DFT results

formula & space group & system & functional & remark & result & experiment \\
\hline
Ni2Pt3Co & No. 65 & (010) slab, t_film = 17.0 Å & r²SCAN & - & electron work function 5.2 eV & - \\
Sr2La6LiMg3 & I4mm & - & mBEEF & - & DOS near EF (about ±0.4 eV) 1.222 states/eV per atom & - \\
Sb7As & No. 42 & - & revTPSS & doubtful & DOS near EF (about ±0.4 eV) 0.185 states/eV per atom & - \\
AlCoSi & No. 216 & copper substitutional on cobalt, substituted fraction x = 1/8 & HSE06 & - & substitution energy -0.1 eV & - \\
Ga5InP3As3 & No. 25 & neutral arsenic-on-gallium antisite (next to 4 As), 24-atom supercell, referenced to the pure elements & PBEsol+D3(BJ) & doubtful: it includes the strain energy of another functional's geometry & E_f 2.0 eV & - \\
ZnRuSrP & No. 129 & neutral zinc-site vacancy, 32-atom supercell & HSE06 & - & DOS near EF (about ±0.4 eV) 0.359 states/eV per atom & - \\
ThBrCl & No. 11 & sulfur substitutional on bromine, substituted fraction x = 1/8 & HSE06+D3(BJ) & - & substitution energy 0.2 eV & - \\
MgZnGeO4 & Cm & - & rigid-ion Morse (force field) & - & isotropic shear modulus μ (Hill approximation) 26.27 GPa; Young's modulus E in the Hill approximation 72.79 GPa; maximum zone-centre phonon frequency ω_max of the modelled cell 940.3 cm-1; ν_VRH 0.386; isotropic aggregate VP 5.608 km s⁻¹; speed of sound (shear waves, polycrystal) 2.420 km s⁻¹ & - \\
CaK2Br4 & No. 12 & (100) slab, t_film = 6.1 Å & HSE06 & - & E_surf 0.2 J m-2 & - \\
Ca2Ni3AlSi4 & P-4m2 & neutral Ni vacancy (5-fold site), 30-atom cell, from the pure elements & r2SCAN+rVV10 & doubtful: it includes the strain energy of another functional's geometry & E_f 1.9 eV & - \\
AlInAu3 & No. 11 & (010) slab, t_film = 8.5 Å & LDA & - & electron work function 4.7 eV & - \\
Bi4CuTe7 & No. 164 & tin substitutional on bismuth (site 2 of 2), substituted fraction x = 1/12 & HSE06+D3(BJ) & - & substitution energy 0.1 eV & - \\
rocksalt InAs & No. 225 & gold substitutional on indium, substituted fraction x = 1/27 & HISS & doubtful & DOS near EF (about ±0.4 eV) 0.369 states/eV per atom & - \\
GaLa2Te & No. 63 & (001) slab, t_film = 17.4 Å & mBEEF & - & electron work function 2.9 eV & - \\
Ga2In3PAs4 & No. 8 & neutral gallium-on-arsenic antisite (site 4 of 4), 30-atom supercell, referenced to the pure elements & PBEsol & doubtful & E_f 1.8 eV & - \\
GaIn4As5 & No. 160 & (11-20) slab, t_film = 8.5 Å & r²SCAN & - & EA 3.9 eV & - \\
InPS2Se2 & No. 5 & - & r²SCAN & - & mean atomic volume 27 Å³/atom & - \\
InCu4Pd7 & No. 2 & (001) slab, t_film = 6.6 Å & optPBE-vdW & - & electron work function 5.2 eV & - \\
ZnCdMg2Se4 & No. 121 & (100) slab, t_film = 5.9 Å & WC & doubtful: it includes the strain energy of another functional's geometry & E_surf 1.1 J m-2 & - \\
AgRbS3 & No. 15 & (001) slab, t_film = 10.5 Å & HISS & - & ionization energy 5.4 eV & - \\
Ca3SiN3 & No. 148 & - & PET-OMAD-S (machine-learned potential) & - & E_f -1.2 eV per atom & - \\
Ag2GeSSe2 & No. 36 & (100) slab, t_film = 12.1 Å & r²SCAN & - & calculated VBM–CBM gap 1.1 eV & - \\
Sc6P3Sb2Bi & No. 12 & - & r²SCAN & - & density 5.087 g/cm³; average nearest-neighbor distance 2.741 angstrom; cell length a 17.48 angstrom; b 3.925 angstrom; c-axis lattice parameter 8.047 angstrom; angle β between the conventional lattice vectors a and c 105.4 deg & - \\
Pt2SSe2Te & Cm & N substituting for S (site 1 of 2), 1 in 6 & r²SCAN & - & DOS near EF (about ±0.4 eV) 0.198 states/eV per atom & - \\
MoWGe2Si2 & No. 123 & - & PET-OMAD-S (machine-learned potential) & - & elastic stiffness coefficient c44 146.6 GPa; ν_VRH 0.196; isotropic aggregate VP 6.415 km s⁻¹; speed of sound (shear waves, polycrystal) 3.945 km s⁻¹; Debye temperature from elastic constants 536.9 K & - \\
Al5Co2Rh2Ru & No. 8 & - & PET-OMat-S (machine-learned potential) & - & bulk modulus 186 GPa & - \\
SnO2 & No. 227 & (001) slab, t_film = 6.7 Å & HSE06@PBE & - & EA 4.8 eV & SnO2 (P42/mnm): electron affinity 4.8 eV \\
AgAuCaSr & No. 216 & (110) slab, t_film = 7.9 Å & r²SCAN & - & DOS near EF (about ±0.2 eV) 0.664 states/eV per atom & - \\
BeRbCl3 & No. 12 & bromine substitutional on chlorine (4-fold site), substituted fraction x = 1/18 & r2SCAN+SOC & doubtful: it includes the strain energy of another functional's geometry & substitution energy 0.5 eV & - \\
Pd2AsTe & No. 14 & antimony substitutional on arsenic, substituted fraction x = 1/8 & r²SCAN & - & substitution energy -0.2 eV & - \\
Ir6TiMg5 & - & (001)-cut slab, approximately 13 Å thick, {110} in cubic notation & HSE06 & - & DOS near EF (about ±0.2 eV) 0.298 states/eV per atom & - \\
IrIn2O6 & P42/mnm & (001) surface, 14.7 Å film & HSE06 & doubtful: it includes the strain energy of another functional's geometry & E_surf 1.5 J m-2 & - \\